First-principles data

When Cu2PbO2 in C2/c (-1.5% isotropic strain within the (001) plane) is calculated with GGA-PBE, the maximum first-shell Cu–neighbour separation r_max is 1.877 angstrom and the strain perpendicular to the (001) plane is 1.412 %.
When B2 NiMn in Pm-3m is calculated with PET-OMat-S (machine-learned potential), the Voigt–Reuss–Hill shear modulus is 49.26 GPa, the Young's modulus (Voigt–Reuss–Hill average) is 134.2 GPa, the second-order elastic constant C11 is 185.2 GPa, the second-order elastic constant C12 is 150.7 GPa, the second-order elastic constant C13 is 152.2 GPa and the second-order elastic constant C33 is 183.5 GPa.
We ran r²SCAN on KFeSe2 in C2/c (+1% isotropic strain within the (001) plane) and found that its largest atomic spin magnetic moment is 3.340 μB, its E(ε) − E(0) is 0.626 meV/atom and its mean in-plane stress (negative in compression) is 0.342 GPa. As measured, unstrained KFeSe2 (C2/c) has an ordered moment of 3 μB (for Fe, moment perpendicular to chain).
We ran GGA-PBE on BiIn3O6 in R3 and found that its computed Eg is 1.84 eV.